- Ga3Al2N4P (space group R3m), at 6 GPa: vdW-DF2 density of states N(E) averaged over approximately E_F ± 0.2 eV 0.068 states/eV per atom
- Hf4B2GeZn (space group P-6m2): mBEEF cell volume per atom 17 Å³ per atom
- cubic barium tin titanium oxide (Ba2SnTiO6) (space group Fm-3m), -1.5% uniaxial strain parallel to [110]: PBEsol energy difference ΔE with respect to the unstrained lattice 2.638 meV/atom, uniaxial stress (tension positive) -4.066 GPa
- monoclinic silver tin indium telluride (AgSn2InTe4) (space group P2/m): TM density of states N(E) averaged over approximately E_F ± 0.4 eV 0.371 states/eV per atom
- tetragonal Fe6CoPt2Ni intermetallic (space group P4mm), 5 GPa: r²SCAN density of states N(E) averaged over approximately E_F ± 0.2 eV 0.615 states/eV per atom, spin polarization near the Fermi level -58.20 %, maximum local spin moment 3.259 Bohr magnetons
- rhombohedral Mn6Te5S (space group R32): HSE06 (remark: not the ground state; doubtful: it relaxed to a cell whose proportions differ from the given one's by over 8%) cell volume per atom 24 Å³ per atom
- Co2PtPdNi4 (space group Pmm2): r²SCAN mass per unit volume 11.37 g/cm³, mean distance to the closest neighbouring atom 2.497 Å, a 3.626 Å, b-axis length 3.656 Å, c-axis length 7.205 Å, average distance from the Co site to its 12 nearest neighbors 2.567 Å
- rhombohedral cesium osmium fluoride (CsOsF6) (space group R-3m), +1% uniaxial strain parallel to [1-100]: AM05 calculated band-gap energy 1.1 eV